Relaxed structures from a DFT study of the aqueous equilibrium [Ba(C3H2O4)(H2O)6] ⇌ [Ba(C3H2O4)(OH)(H2O)5]⁻ + H⁺; ligand, in any protonation state: malonate

They can include metastable forms and fragments. Learned potentials proposed many of the starting structures.

A dissolved species (1 Ba, 3 C, 16 H and 11 O atoms, singlet), relaxed in B3LYP-D4 in a continuum of water:
31
pbc="F F F"
Ba 0.202 -0.26 0.953
O -1.582 -1.613 -2.429
C -1.583 -0.378 -2.163
O -1.706 0.095 -0.997
C -1.436 0.602 -3.333
C -0.883 1.957 -2.896
O -1.629 2.962 -2.91
O 0.34 1.984 -2.52
H -0.772 0.153 -4.086
H -2.431 0.725 -3.788
O 2.762 -1.358 1.281
O 1.601 -0.154 -1.517
O -2.109 0.656 2.24
O 0.559 2.431 0.158
O -0.611 -2.727 -0.163
O -0.034 -2.096 3.083
O 1.105 1.071 3.289
H 3.135 -1.72 2.099
H 3.529 -1.155 0.723
H 1.569 -0.921 -2.107
H 1.165 0.587 -2.022
H -2.937 0.899 1.796
H -2.314 0.673 3.187
H 1.325 2.973 0.397
H 0.52 2.447 -0.831
H -1.016 -2.448 -1.029
H 0.005 -3.442 -0.38
H 0.046 -3.056 2.975
H 0.315 -1.916 3.969
H 0.826 1.982 3.473
H 2.04 1.045 3.548

A dissolved species (1 Ba, 3 C, 18 H and 12 O atoms, singlet), relaxed in B3LYP-D4 in a continuum of water:
34
pbc="F F F"
Ba 0.468 0.264 0.706
O 0.321 -0.74 -3.214
C -0.683 -0.104 -2.775
O -0.655 0.641 -1.753
C -2.008 -0.271 -3.501
C -2.882 -1.416 -2.95
O -2.42 -2.162 -2.037
O -4.021 -1.546 -3.466
H -2.596 0.656 -3.434
H -1.834 -0.483 -4.567
O 2.657 -1.107 1.848
O 2.865 1.671 -0.149
O 2.254 -0.693 -1.407
O -2.25 0.402 1.606
O -0.295 2.994 0.51
O -0.593 -2.197 -0.079
O -0.357 -1.087 3.169
O 0.908 1.517 3.266
H 2.737 -1.305 2.793
H 3.57 -1.014 1.534
H 2.819 2.496 -0.655
H 2.961 0.961 -0.818
H 2.681 -1.562 -1.381
H 1.579 -0.736 -2.151
H -2.692 1.22 1.879
H -2.136 -0.111 2.426
H -0.559 3.334 -0.359
H 0.249 3.699 0.893
H -1.019 -2.761 0.584
H -1.239 -2.151 -0.834
H -0.082 -1.968 3.462
H 0.083 -0.463 3.772
H 0.362 2.27 3.541
H 1.808 1.753 3.542

A dissolved species (1 Ba, 3 C, 14 H and 10 O atoms, singlet), relaxed in B3LYP-D4 in a continuum of water:
28
pbc="F F F"
Ba 0.477 0.915 0.025
O 0.816 -1.789 0.673
C -0.393 -2.079 0.913
O -1.264 -1.197 1.196
C -0.837 -3.526 0.816
C -1.402 -3.918 -0.565
O -1.298 -3.103 -1.53
O -1.927 -5.056 -0.651
H -1.614 -3.733 1.566
H 0.013 -4.196 1.015
O -0.445 -0.632 -2.064
O 3.241 0.601 0.092
O -1.854 2.448 -0.037
O 0.82 2.334 -2.354
O 1.545 3.394 0.819
O -0.304 0.851 2.769
H -0.765 -1.548 -1.837
H -0.987 -0.338 -2.81
H 3.701 -0.253 0.089
H 3.896 1.24 -0.231
H -2.663 2.242 0.458
H -2.153 2.961 -0.803
H 0.689 1.997 -3.254
H 1.196 3.22 -2.468
H 0.987 4.168 0.992
H 2.28 3.474 1.448
H -0.84 0.066 2.521
H -0.916 1.458 3.212

A dissolved species (1 Ba, 3 C, 14 H and 10 O atoms, singlet), relaxed in B3LYP-D4 in a continuum of water:
28
pbc="F F F"
Ba -0.231 0.316 -0.52
O 2.14 -0.196 0.83
C 2.229 -1.376 1.292
O 2.737 -2.342 0.662
C 1.614 -1.613 2.674
C 0.189 -1.049 2.675
O -0.545 -1.37 1.69
O -0.173 -0.272 3.599
H 2.222 -1.109 3.439
H 1.581 -2.689 2.899
O -1.856 2.493 -1.311
O -0.942 1.765 1.841
O -2.585 -1.156 -0.841
O -0.597 0.295 -3.301
O 1.269 -1.813 -1.663
O 1.491 2.464 -1.017
H 2.45 2.455 -0.873
H -2.105 3.185 -0.679
H -1.827 2.145 1.944
H 1.893 -2.133 -0.97
H -3.23 -1.093 -1.563
H -0.289 -0.382 -3.922
H 0.878 -2.612 -2.047
H -3.065 -1.571 -0.108
H -1.109 0.918 -3.839
H -0.833 1.145 2.599
H -2.637 2.385 -1.876
H 1.331 3.212 -1.613

A dissolved species with 12 outer waters (1 Ba, 3 C, 40 H and 23 O atoms, singlet), relaxed in B3LYP-D4 in a continuum of water:
67
pbc="F F F"
Ba -0.595 -0.648 -0.155
O -2.257 -2 -3.655
C -2.38 -0.838 -3.185
O -2.736 -0.595 -1.987
C -2.014 0.361 -4.05
C -0.737 1.033 -3.53
O -0.49 2.21 -3.904
O 0.007 0.354 -2.762
H -1.831 0.051 -5.091
H -2.828 1.099 -4.053
O 1.459 -2.527 0.624
O 2.063 0.294 -1.058
O -2.66 0.389 1.627
O -0.501 2.146 -0.11
O -0.849 -3.127 -1.609
O -1.801 -2.362 1.819
O 0.466 0.025 2.452
H 1.12 -3.174 1.262
H 2.256 -2.137 1.059
H 2.71 -0.362 -1.414
H 1.517 0.564 -1.832
H -2.723 -0.457 2.106
H -2.236 1.02 2.251
H -0.139 2.532 0.711
H 0.037 2.563 -0.817
H -1.37 -2.894 -2.416
H 0.036 -3.428 -1.906
H -1.964 -3.243 1.397
H -1.248 -2.546 2.594
H -0.121 0.684 2.883
H 1.261 0.54 2.183
O -5.087 1.454 0.919
H -4.241 1.066 1.252
H -5.227 2.249 1.456
O 1.1 3.383 -2.097
H 1.926 2.877 -2.078
H 0.562 2.976 -2.835
O 1.776 -1.72 4.089
H 1.201 -1.08 3.598
H 1.953 -1.3 4.944
O 2.747 1.264 1.407
H 2.519 1.054 0.47
H 3.239 0.467 1.701
O 0.934 3.399 2.073
H 1.656 2.753 1.937
H 1.068 4.105 1.394
O -3.862 1.917 -1.589
H -4.338 1.825 -0.736
H -3.437 1.038 -1.724
O 1.912 -3.627 -1.81
H 1.823 -3.346 -0.863
H 2.246 -4.536 -1.785
O -1.197 2.123 3.246
H -1.347 2.384 4.167
H -0.507 2.732 2.89
O 3.738 -1.575 -2.183
H 3.172 -2.381 -2.122
H 4.531 -1.787 -1.668
O 3.533 -1.364 2.03
H 4.395 -1.803 2.089
H 3.076 -1.536 2.892
O -2.161 -4.585 0.284
H -1.644 -5.367 0.529
H -1.664 -4.166 -0.464
O 1.119 5.213 0.011
H 1.935 5.729 -0.071
H 1.1 4.636 -0.786

A dissolved species with 12 outer waters (1 Ba, 3 C, 38 H and 22 O atoms, singlet), relaxed in B3LYP-D4 in a continuum of water:
64
pbc="F F F"
Ba -0.307 -0.321 -0.212
O 2.306 -0.66 0.815
C 2.64 -1.871 1.004
O 3.283 -2.557 0.166
C 2.174 -2.503 2.317
C 0.721 -2.095 2.554
O -0.105 -2.393 1.641
O 0.416 -1.436 3.59
H 2.819 -2.143 3.13
H 2.248 -3.598 2.261
O -2.659 1.247 -0.717
O -1.211 0.466 2.388
O -2.302 -2.03 -1.245
O -0.343 0.849 -2.868
O 1.38 -1.86 -1.888
O 0.989 2.222 -0.184
H 1.925 2.029 -0.436
H -2.6 2.159 -0.335
H -2.173 0.283 2.541
H 2.089 -2.318 -1.394
H -2.347 -1.826 -2.205
H 0.583 0.782 -3.195
H 0.959 -2.507 -2.508
H -3.158 -1.73 -0.873
H -0.512 1.807 -2.734
H -0.727 -0.163 2.974
H -2.758 1.384 -1.672
H 0.607 2.772 -0.903
O -0.617 3.525 -2.049
H -1.238 3.765 -1.324
H -0.41 4.348 -2.515
O -4.406 -0.668 0.084
H -3.92 0.133 -0.233
H -5.313 -0.578 -0.246
O -3.846 -0.166 2.736
H -4.396 0.574 3.036
H -4.158 -0.364 1.82
O -1.838 -1.206 -3.869
H -1.371 -0.364 -3.646
H -2.43 -1.007 -4.609
O -0.282 3.018 2.118
H 0.323 2.823 1.363
H -0.674 2.132 2.325
O 3.569 -5.258 0.402
H 3.472 -4.275 0.334
H 4.081 -5.51 -0.38
O 3.44 1.181 -0.861
H 3.202 0.904 -1.771
H 3.165 0.419 -0.294
O 2.294 0.292 4.701
H 1.978 1.198 4.496
H 1.636 -0.318 4.299
O -2.171 3.738 0.243
H -2.843 4.371 0.534
H -1.557 3.602 1.008
O -0.061 -3.314 -3.672
H 0.394 -3.48 -4.511
H -0.707 -2.594 -3.865
O 2.326 0.257 -3.299
H 2.771 0.046 -4.133
H 2.093 -0.612 -2.883
O 1.551 2.975 4.196
H 1.131 3.367 4.976
H 0.877 3.053 3.478

A dissolved species with 12 outer waters (1 Ba, 3 C, 42 H and 24 O atoms, singlet), relaxed in B3LYP-D4 in a continuum of water:
70
pbc="F F F"
Ba -0.123 0.565 -0.254
O -0.27 -0.362 -4.266
C -1.215 0.032 -3.534
O -1.17 1.083 -2.817
C -2.467 -0.826 -3.417
C -2.435 -1.688 -2.151
O -1.466 -1.556 -1.348
O -3.384 -2.499 -1.973
H -3.365 -0.192 -3.364
H -2.574 -1.495 -4.283
O 2.407 -1.017 2.659
O 2.644 0.622 0.498
O 1.718 -0.151 -2.303
O -2.691 0.975 0.866
O -0.435 3.358 -0.635
O 0.229 -3.697 -0.988
O -0.207 -1.309 1.887
O 0.415 1.846 2.368
H 2.376 -0.547 3.524
H 2.558 -0.318 1.978
H 2.979 1.552 0.439
H 3.192 0.116 -0.122
H 2.132 -1.009 -2.029
H 1.189 -0.318 -3.114
H -2.955 1.909 0.696
H -2.6 0.887 1.835
H -0.126 3.549 -1.555
H 0.127 3.879 -0.02
H -0.022 -3.948 -0.074
H -0.389 -2.956 -1.18
H -0.489 -2.249 1.779
H 0.716 -1.333 2.241
H -0.33 1.53 2.928
H 1.203 1.443 2.767
O 2.896 2.35 -2.535
H 3.06 2.677 -1.626
H 2.592 1.42 -2.425
O 3.321 3.222 0.139
H 4.169 3.57 0.455
H 2.619 3.72 0.626
O -1.666 0.393 3.44
H -1.197 -0.378 3.031
H -1.924 0.12 4.332
O -3.088 3.575 0.013
H -2.136 3.618 -0.252
H -3.2 4.275 0.674
O -3.486 -3.76 0.421
H -3.426 -3.311 -0.466
H -3.884 -4.625 0.24
O -1.014 -3.901 1.51
H -1.018 -4.51 2.263
H -1.941 -3.899 1.149
O 2.679 -2.509 -1.326
H 1.822 -2.975 -1.165
H 3.147 -2.542 -0.462
O 1.155 4.274 1.411
H 0.84 3.499 1.938
H 1.101 5.049 1.99
O 0.38 3.304 -3.25
H 1.307 3.021 -3.062
H -0.135 2.46 -3.247
O 3.905 -2.805 1.184
H 3.452 -2.214 1.828
H 4.838 -2.545 1.218
O -5.411 -2.735 -3.792
H -6.085 -3.265 -3.342
H -4.68 -2.643 -3.131
O 2.079 0.359 5.037
H 1.157 0.661 5.045
H 2.601 1.175 5.097

A dissolved species with 12 outer waters (1 Ba, 3 C, 42 H and 24 O atoms, singlet), relaxed in B3LYP-D4 in a continuum of water:
70
pbc="F F F"
Ba -0.456 -0.368 -0.252
O -2.64 3.131 -0.763
C -2.766 2.327 0.195
O -3.026 1.087 0.043
C -2.518 2.816 1.611
C -1.079 2.537 2.068
O -0.303 1.914 1.277
O -0.739 2.951 3.203
H -3.195 2.313 2.319
H -2.691 3.899 1.686
O 2.251 0.28 -1.114
O 1.619 -1.575 1.366
O 2.058 -3.197 -0.954
O -2.25 -0.759 1.923
O -2.564 -2 -1.362
O 0.503 -1.649 -2.649
O -0.6 -3.351 -0.077
O -0.872 1.631 -2.261
H 2.161 1.041 -1.746
H 2.594 -0.453 -1.647
H 1.951 -2.242 0.732
H 2.362 -0.935 1.48
H 2.674 -3.843 -1.328
H 1.679 -2.699 -1.715
H -2.814 -0.097 1.468
H -2.779 -1.589 1.954
H -2.687 -2.05 -2.321
H -2.023 -2.78 -1.118
H -0.112 -2.214 -3.141
H 0.917 -1.055 -3.326
H 0.308 -3.6 -0.342
H -0.763 -3.788 0.79
H -1.54 2.247 -1.879
H -1.33 1.183 -3.014
O -1.141 -4.352 2.43
H -0.935 -5.257 2.708
H -0.556 -3.75 2.963
O 2.263 2.891 1.425
H 2.827 2.086 1.458
H 1.343 2.528 1.416
O 6.254 -0.049 1.404
H 6.741 0.347 0.664
H 6.48 -0.992 1.364
O 0.41 -2.505 3.623
H 0.916 -2.17 2.84
H 1.081 -2.82 4.246
O 3.519 0.413 1.272
H 3.237 0.414 0.325
H 4.489 0.239 1.278
O 1.627 0.071 -4.454
H 1.81 0.905 -3.972
H 2.489 -0.22 -4.788
O -4.33 0.489 -2.268
H -3.84 0.696 -1.428
H -4.797 -0.34 -2.085
O -2.508 4.295 4.78
H -2.007 4.515 5.579
H -1.864 3.806 4.205
O -2.342 0.259 -4.124
H -3.109 0.254 -3.494
H -2.02 -0.655 -4.135
O -3.586 -3.188 2.004
H -3.841 -3.403 1.093
H -2.767 -3.715 2.168
O 2.508 4.208 -0.944
H 3.43 4.495 -1.027
H 2.462 3.728 -0.074
O 1.694 2.344 -2.773
H 0.726 2.244 -2.6
H 2.008 3.075 -2.183

A dissolved species (1 Ba, 3 C, 13 H and 10 O atoms, charge -1, singlet), relaxed in B3LYP-D4 in a continuum of water:
27
pbc="F F F"
Ba -0.269 0.315 -1.377
O -0.764 0.348 4.013
C -0.502 -0.518 3.147
O -1.38 -1.049 2.382
C 0.942 -0.975 2.956
C 1.565 -0.445 1.658
O 1.01 0.529 1.076
O 2.61 -1.019 1.238
H 1.569 -0.626 3.791
H 0.989 -2.074 2.937
O -1.711 2.655 -2.026
O -0.911 -0.946 -3.485
O -0.629 -2.133 0.045
O -2.342 0.707 0.525
O 1.477 2.354 -2.218
O 2.387 -0.74 -1.459
H -1.592 3.183 -2.83
H -2.632 2.805 -1.763
H -1.046 -1.602 -4.181
H -1.29 -2.776 -0.252
H -0.921 -1.851 0.956
H -3.29 0.609 0.357
H -2.142 0.101 1.28
H 2.443 2.31 -2.141
H 1.27 3.3 -2.264
H 2.564 -1.599 -1.87
H 2.596 -0.863 -0.495

A dissolved species (1 Ba, 3 C, 11 H and 9 O atoms, charge -1, singlet), relaxed in B3LYP-D4 in a continuum of water:
24
pbc="F F F"
Ba -0.084 -0.044 -1.05
O -0.186 -0.897 3.458
C -0.024 0.195 4.081
O 0.06 0.293 5.33
C 0.071 1.513 3.284
C 0.042 1.325 1.78
O 1.136 1.117 1.17
O -1.076 1.333 1.181
H -0.772 2.146 3.602
H 1.002 2.015 3.586
O -0.298 1.745 -3.293
O 1.882 0.416 -2.934
O 1.686 -2.024 -2.129
O -2.536 -0.912 -1.974
O -0.405 -1.882 0.983
H -0.748 1.554 -4.129
H 0.628 1.335 -3.367
H 2.717 0.889 -2.807
H 1.94 -1.16 -2.599
H 1.454 -2.656 -2.826
H -2.98 -0.641 -2.793
H -3.204 -1.408 -1.475
H 0.008 -2.757 1.024
H -0.311 -1.495 1.897

A dissolved species (1 Ba, 3 C, 9 H and 8 O atoms, charge -1, singlet), relaxed in B3LYP-D4 in a continuum of water:
21
pbc="F F F"
Ba 0.553 -0.525 -0.306
O -1.704 0.75 -1.11
C -2.564 1.543 -0.61
O -3.555 2 -1.224
C -2.375 1.977 0.862
C -1.153 1.294 1.452
O -0.02 1.836 1.275
O -1.292 0.139 1.951
H -3.288 1.711 1.414
H -2.266 3.072 0.878
O 1.747 -1.372 -2.454
O -0.739 -2.924 0.13
O 2.423 -0.906 1.698
O 2.64 0.931 -1.75
H 1.825 -1.748 -3.341
H -1.422 -3.085 0.8
H -0.535 -3.797 -0.24
H 2.433 -0.453 2.556
H 3.264 -1.387 1.655
H 3.555 0.908 -1.433
H 2.475 0.036 -2.206

A dissolved species (1 Ba, 3 C, 13 H and 10 O atoms, charge -1, singlet), relaxed in B3LYP-D4 in a continuum of water:
27
pbc="F F F"
Ba -0.221 0.386 -1.303
O -1.579 -0.282 2.991
C -0.649 -1.124 2.846
O -0.807 -2.292 2.385
C 0.787 -0.69 3.168
C 1.471 -0.306 1.849
O 0.958 0.645 1.19
O 2.475 -0.97 1.468
H 0.773 0.191 3.825
H 1.333 -1.51 3.649
O -1.696 2.721 -1.93
O -0.568 -0.604 -3.62
O -0.582 -2.257 -0.345
O -2.394 0.612 0.512
O 1.55 2.49 -1.927
O 2.441 -0.672 -1.234
H -1.666 3.183 -2.782
H -2.598 2.865 -1.602
H -0.612 -1.135 -4.426
H -1.287 -2.798 -0.729
H -0.693 -2.343 0.633
H -3.285 0.293 0.306
H -2.2 0.269 1.418
H 2.503 2.354 -2.048
H 1.354 3.314 -2.398
H 2.617 -1.534 -1.638
H 2.574 -0.807 -0.257

A dissolved species with 12 outer waters (1 Ba, 3 C, 37 H and 22 O atoms, charge -1, singlet), relaxed in B3LYP-D4 in a continuum of water:
63
pbc="F F F"
Ba 0.297 0.19 -0.343
O -0.818 -1.484 4.147
C 0.024 -1.207 3.244
O -0.219 -1.274 2.009
C 1.422 -0.782 3.706
C 2.291 -0.331 2.542
O 1.991 0.774 1.984
O 3.219 -1.083 2.143
H 1.304 0.034 4.433
H 1.878 -1.636 4.229
O -2.046 1.256 -1.722
O 0.181 -0.775 -2.873
O -1.416 -2.177 -0.251
O -1.295 2.036 1.131
O 1.316 2.557 -1.502
O 2.975 -0.716 -0.538
H -1.833 1.27 -2.691
H -2.299 2.16 -1.484
H -0.138 -1.687 -2.909
H -2.313 -1.834 -0.469
H -1.326 -2.132 0.722
H -2.158 1.602 1.355
H -0.839 2.233 1.985
H 0.664 3.259 -1.271
H 1.337 2.489 -2.489
H 3.072 -1.541 -1.071
H 3.231 -0.927 0.394
O 2.455 -0.635 -3.999
H 2.355 -0.928 -4.917
H 1.511 -0.723 -3.574
O 1.483 2.076 -4.205
H 1.975 1.227 -4.169
H 0.553 1.788 -4.357
O -0.69 4.186 -0.476
H -1.402 4.381 -1.104
H -1.044 3.463 0.098
O -0.199 -1.265 6.792
H -0.962 -1.644 7.251
H -0.42 -1.346 5.829
O -3.68 -0.709 -0.839
H -3.191 0.024 -1.293
H -4.453 -0.905 -1.388
O -3.642 0.704 1.597
H -3.765 0.194 0.767
H -3.551 0.013 2.298
O 2.943 -2.838 -2.286
H 2.036 -3.162 -2.086
H 2.828 -2.163 -2.993
O -1.064 0.967 -4.199
H -0.595 0.161 -3.726
H -1.559 0.609 -4.95
O -3.423 -1.262 3.522
H -3.729 -2.099 3.141
H -2.458 -1.405 3.719
O 0.335 2.448 3.279
H 0.734 3.331 3.252
H 0.999 1.846 2.843
O 0.425 -3.845 -1.523
H -0.027 -4.371 -2.2
H -0.279 -3.286 -1.123
O 4.038 1.791 -1.173
H 3.173 2.242 -1.237
H 3.785 0.861 -0.983

A dissolved species with 12 outer waters (1 Ba, 3 C, 35 H and 21 O atoms, charge -1, singlet), relaxed in B3LYP-D4 in a continuum of water:
60
pbc="F F F"
Ba -0.83 1.069 -0.502
O 0.011 0.183 2.006
C 0.499 0.685 3.053
O 0.756 0.023 4.099
C 0.806 2.191 3.066
C 0.413 2.783 1.723
O 1.257 2.795 0.789
O -0.809 3.099 1.545
H 0.241 2.649 3.891
H 1.879 2.323 3.264
O -3.277 1.918 -1.569
O 0.263 1.822 -2.909
O 1.617 -0.059 -1.661
O -1.52 -1.067 -2.238
O -2.134 -1.106 0.876
H -3.762 1.099 -1.826
H -2.982 2.314 -2.424
H 0.9 2.519 -3.122
H 1.277 0.649 -2.288
H 1.481 -0.901 -2.12
H -1.06 -0.946 -3.104
H -1.197 -1.9 -1.829
H -1.834 -1.929 0.431
H -1.493 -0.975 1.602
O 5.003 -2.505 0.135
H 5.217 -2.561 -0.808
H 4.486 -3.325 0.331
O 1.788 1.235 6.312
H 1.884 0.522 6.96
H 1.413 0.795 5.508
O 0.361 -2.64 3.739
H 0.467 -1.662 3.889
H -0.593 -2.798 3.796
O -0.303 -0.198 -4.533
H 0.513 -0.644 -4.802
H -0.005 0.61 -4.014
O 1.27 -2.934 1.157
H 0.92 -2.857 2.08
H 1.799 -2.106 1.011
O 3.395 -4.625 0.861
H 2.566 -4.095 0.983
H 3.192 -5.256 0.155
O -4.218 -0.617 -2.222
H -4.592 -0.712 -3.11
H -3.271 -0.891 -2.307
O -2.785 2.111 3.153
H -2.059 2.491 2.599
H -3.562 2.114 2.575
O 2.891 -0.774 0.703
H 2.53 -0.41 -0.133
H 3.688 -1.291 0.442
O -0.827 -3.133 -0.546
H -1.068 -4.068 -0.618
H -0.026 -3.098 0.044
O -1.839 5.639 -3.731
H -1.876 4.655 -3.804
H -1.625 5.944 -4.625
O -1.965 2.89 -3.789
H -2.19 2.482 -4.639
H -1.082 2.475 -3.506

A dissolved species (1 Ba, 3 C, 18 H and 12 O atoms, singlet), relaxed in B3LYP-D4 in a continuum of water:
34
pbc="F F F"
Ba -0.086 0.831 0.401
O -0.262 -3.075 -3.307
C 0.011 -3.042 -2.087
O -0.868 -2.938 -1.162
C 1.469 -3.108 -1.639
C 1.976 -1.769 -1.088
O 1.338 -0.719 -1.382
O 3.013 -1.79 -0.367
H 1.587 -3.873 -0.856
H 2.118 -3.387 -2.483
O -2.108 -0.541 -1.244
O -1.652 3.207 0.391
O 2.555 0.248 1.373
O -2.389 0.426 2.046
O 1.746 2.889 -0.262
O 0.256 1.982 2.969
O -0.762 1.604 -2.339
O -0.215 -1.898 1.233
H 2.648 -0.111 2.268
H -1.669 3.789 -0.384
H -3.035 1.143 2.138
H -0.351 1.748 3.689
H -1.427 0.885 -2.31
H 2.627 2.892 0.144
H -1.789 -1.479 -1.289
H -0.877 -2.16 1.889
H -2.924 -0.366 1.884
H 2.845 -0.485 0.769
H 1.128 2.042 3.389
H -0.456 -2.393 0.403
H -1.66 3.809 1.151
H -1.261 2.405 -2.557
H -3.046 -0.59 -1.008
H 1.52 3.825 -0.374

A dissolved species (1 Ba, 3 C, 16 H and 11 O atoms, singlet), relaxed in B3LYP-D4 in a continuum of water:
31
pbc="F F F"
Ba 0.58 0.084 0.323
O -5.088 -1.26 -2.47
C -3.947 -1.059 -1.982
O -2.952 -0.639 -2.644
C -3.78 -1.367 -0.48
C -2.421 -0.982 0.081
O -2.251 0.207 0.488
O -1.494 -1.846 0.085
H -3.951 -2.447 -0.353
H -4.577 -0.833 0.058
O 1.459 -1.751 2.29
O -0.387 0.045 -2.299
O 2.792 0.824 -1.48
O 2.261 -1.892 -0.913
O 3.079 1.21 1.309
O 0.311 2.861 -0.071
O -0.041 1.095 2.89
H 1.649 -2.677 2.075
H 1.042 -1.781 3.164
H -1.345 -0.204 -2.395
H -0.238 0.756 -2.938
H 2.851 1.448 -2.218
H 3.304 1.222 -0.751
H 2.833 -1.235 -1.352
H 2.866 -2.493 -0.454
H 3.085 2.094 1.71
H 3.682 0.686 1.859
H 0.834 3.368 -0.711
H 0.132 3.482 0.652
H -0.891 1.521 3.082
H 0.603 1.561 3.445

A dissolved species (1 Ba, 3 C, 14 H and 10 O atoms, singlet), relaxed in B3LYP-D4 in a continuum of water:
28
pbc="F F F"
Ba -0.648 -0.036 0.072
O 2.69 0.782 -2.266
C 2.594 0.703 -1.012
O 1.747 1.351 -0.323
C 3.496 -0.269 -0.246
C 2.625 -1.109 0.691
O 1.607 -1.662 0.171
O 2.91 -1.174 1.917
H 4.026 -0.93 -0.948
H 4.239 0.301 0.332
O -0.008 0.198 -2.702
O -1.479 -2.641 -0.52
O -1.133 2.683 0.509
O 0.34 -0.401 2.715
O -3.108 0.159 -1.319
O -2.776 -0.019 1.902
H -0.512 0.793 -3.277
H 0.925 0.511 -2.753
H -0.955 -3.436 -0.34
H -2.391 -2.954 -0.614
H -0.582 3.398 0.155
H -1.981 3.101 0.727
H 0.357 0.304 3.379
H 1.272 -0.712 2.64
H -3.691 0.927 -1.207
H -3.152 -0.045 -2.266
H -2.699 0.04 2.867
H -3.713 0.138 1.714

A dissolved species (1 Ba, 3 C, 18 H and 12 O atoms, singlet), relaxed in B3LYP-D4 in a continuum of water:
34
pbc="F F F"
Ba 0.093 0.811 0.328
O -0.369 -3.272 -3.164
C -0.048 -3.17 -1.958
O -0.889 -2.976 -1.012
C 1.423 -3.257 -1.56
C 1.994 -1.903 -1.121
O 1.371 -0.853 -1.45
O 3.065 -1.91 -0.451
H 1.546 -3.97 -0.732
H 2.029 -3.615 -2.406
O -2.014 -0.522 -1.203
O -1.838 2.973 0.465
O 2.796 0.318 1.077
O -2.266 0.654 2.054
O 1.557 3.183 -0.049
O 0.289 1.557 3.063
O -0.62 1.58 -2.376
O -0.089 -1.855 1.297
H 3.014 0.095 1.994
H -1.637 3.778 0.969
H -2.673 1.451 1.668
H -0.632 1.486 3.365
H -1.312 0.889 -2.351
H 2.454 3.333 0.287
H -1.741 -1.476 -1.198
H -0.722 -2.058 2
H -2.946 -0.034 2
H 3.026 -0.491 0.546
H 0.621 2.385 3.442
H -0.39 -2.381 0.506
H -2.24 3.293 -0.358
H -1.089 2.402 -2.586
H -2.942 -0.512 -0.927
H 1.179 4.068 -0.16

A dissolved species with 12 outer waters (1 Ba, 3 C, 42 H and 24 O atoms, singlet), relaxed in B3LYP-D4 in a continuum of water:
70
pbc="F F F"
Ba -0.146 0.686 -0.315
O -0.157 -3.315 -2.977
C 0.526 -2.409 -2.428
O 0.286 -1.931 -1.283
C 1.715 -1.842 -3.217
C 2.39 -0.723 -2.443
O 1.837 0.416 -2.443
O 3.429 -0.989 -1.771
H 2.414 -2.665 -3.423
H 1.331 -1.469 -4.178
O -1.98 -0.048 -2.424
O -2.183 2.735 0.442
O 2.606 0.179 0.541
O -2.824 -0.124 0.629
O 1.034 3.251 0.519
O -0.283 1.264 2.594
O -0.761 2.692 -2.365
O 0.029 -1.789 1.396
H 2.659 -0.489 1.258
H -2.579 2.61 1.318
H -3.475 0.454 0.201
H -1.058 0.784 2.976
H -1.727 2.832 -2.373
H 1.85 3.075 1.059
H -2.363 -0.95 -2.394
H -0.729 -2.227 1.852
H -3.141 -1.045 0.456
H 3.062 -0.218 -0.24
H -0.521 2.201 2.656
H 0.115 -2.23 0.527
H -1.873 3.654 0.436
H -0.336 3.565 -2.206
H -2.728 0.576 -2.369
H 0.424 3.696 1.127
O 0.867 4.809 -1.727
H 1.04 4.339 -0.876
H 0.526 5.679 -1.472
O -2.52 -0.146 3.295
H -2.79 -0.051 2.343
H -3.222 0.269 3.818
O 3.778 -3.522 -0.707
H 4.058 -3.31 0.211
H 3.649 -2.643 -1.132
O -2.166 -2.877 2.661
H -2.399 -2.009 3.055
H -2.703 -2.923 1.84
O 2.025 0.961 3.985
H 1.131 1.092 3.574
H 1.904 1.101 4.935
O -3.56 -2.724 0.231
H -3.254 -2.855 -0.705
H -4.512 -2.906 0.225
O 3.243 2.45 1.887
H 3.185 1.635 1.329
H 2.925 2.127 2.756
O -3.558 2.259 -1.908
H -4.397 2.718 -2.06
H -3.285 2.481 -0.99
O 2.347 -1.528 2.779
H 2.253 -0.717 3.328
H 1.465 -1.686 2.356
O -2.701 -2.787 -2.323
H -3.279 -3.168 -3
H -1.778 -3.094 -2.543
O 0.411 1.439 -4.558
H -0.131 1.979 -3.944
H 0.971 0.946 -3.914
O 4.548 -2.897 1.932
H 3.79 -2.363 2.273
H 5.298 -2.285 1.912

A dissolved species with 12 outer waters (1 Ba, 3 C, 38 H and 22 O atoms, singlet), relaxed in B3LYP-D4 in a continuum of water:
64
pbc="F F F"
Ba -0.034 -0.153 -0.035
O 4.063 1.053 -2.453
C 3.402 0.389 -1.617
O 2.399 0.845 -0.985
C 3.845 -1.057 -1.353
C 3.009 -1.723 -0.273
O 1.858 -2.137 -0.587
O 3.475 -1.769 0.907
H 3.744 -1.606 -2.302
H 4.91 -1.042 -1.081
O -0.244 -0.117 -2.808
O -1.496 -2.606 0.184
O -0.144 2.628 0.287
O 1.217 -1.196 2.312
O -2.731 0.597 -0.705
O -1.778 -0.111 2.335
H -1.143 0.039 -3.18
H 0.377 0.334 -3.398
H -1.114 -3.04 0.989
H -2.414 -2.363 0.429
H 0.434 3.089 -0.37
H -1.053 2.99 0.201
H 1.429 -0.478 2.954
H 2.087 -1.495 1.945
H -2.897 1.52 -0.406
H -2.896 0.569 -1.676
H -1.393 -0.652 3.041
H -2.587 -0.59 2.045
O -1.401 -3.586 -2.353
H -1.413 -3.313 -1.401
H -1.406 -4.554 -2.34
O -2.901 0.144 -3.408
H -3.216 -0.794 -3.52
H -3.304 0.661 -4.12
O 0.285 3.009 2.984
H 0.255 2.928 2
H -0.653 2.877 3.235
O 6.18 -0.051 -3.758
H 5.407 0.347 -3.282
H 6.408 0.597 -4.441
O -2.468 2.411 3.066
H -2.285 1.452 2.891
H -3.134 2.434 3.769
O 1.895 0.998 3.788
H 1.287 1.749 3.542
H 1.974 1.02 4.753
O -3.829 -1.269 0.892
H -3.645 -0.555 0.229
H -4.791 -1.344 0.972
O 1.784 3.44 -1.444
H 2.091 2.496 -1.367
H 1.525 3.547 -2.371
O -0.252 -3.491 2.454
H 0.279 -2.664 2.564
H -0.838 -3.524 3.226
O -2.857 3.105 0.449
H -2.863 2.964 1.428
H -3.417 3.876 0.276
O -3.562 -2.463 -3.572
H -4.346 -2.688 -3.047
H -2.806 -2.916 -3.116
O 4.228 0.636 2.182
H 3.443 0.792 2.746
H 4.022 -0.191 1.696
